First-principles data

Q: What does PBEsol give for Li3Ga2AlO6 (C2/m, monoclinic)?
A: The ε(0) is 14.4.

Q: What does r2SCAN give for MgZn4S3O2 (Imm2, orthorhombic)?
A: The ε(0) is 9.4.